With DFT-r2SCAN, we obtain for a (100)-oriented Nb5Au surface [Cmmm] (thickness t = 4.6 Å) a N(E) within ~0.2 eV of EF of 1.111 states/eV per atom.